HgMnBr4 in R-3m was studied in r²SCAN with spin–orbit coupling, where its Mn orbital moment for magnetization along the c axis equals 0.012 μ_B and its Mn orbital magnetic moment (spin quantization axis along a) equals 0.012 μ_B.